Computed values

r2SCAN run on SrAuCuSi2 [I-4m2], (100) surface, 6.4 Å film finished: E_surf = 1.06 J/m^2
r2SCAN run on tetragonal Bi2TmO4Cl [P4/mmm] finished: electronic DOS in a window of about ±0.4 eV centered on the Fermi energy = 0.167 states/eV per atom, spin polarization near the Fermi level = -99.96 %, largest single-site spin moment (m_max) = 1.931 Bohr magnetons
HSE06 run on hexagonal Co3Ti5 [P63/mcm], Ti(Co)×, 32-atom simulation cell finished: electronic DOS in a window of about ±0.4 eV centered on the Fermi energy = 0.681 states/eV per atom
HSE06 run on monoclinic Cu12Sr [C2/m], Va(Cu)× (10-fold site), 26-atom simulation cell finished: electronic DOS in a window of about ±0.4 eV centered on the Fermi energy = 0.249 states/eV per atom
HSE06 run on hexagonal Zn3Ir2Ti3 [P-62m], Ir(Ti)×, 24-atom cell, chemical potentials of the pure elements (remark: doubtful: it includes the strain energy of another functional's geometry) finished: formation enthalpy = 0.95 eV
HSE06 run on orthorhombic Au3Rb5O2 [Pbam], (100) surface, 11.0 Å thick film finished: computed lowest direct bandgap = 1.723 eV
HISS+SOC run on IrRh2In3, (010) film, about 13 Å thick ({110} on the underlying cubic axes), with Zn for the outermost In finished: electronic DOS in a window of about ±0.2 eV centered on the Fermi energy = 0.303 states/eV per atom
PBEsol run on hexagonal Zn2Ni6Ge [P-62m], (10-10) surface, 17.6 Å thick film finished: computed E_g = 0.00 eV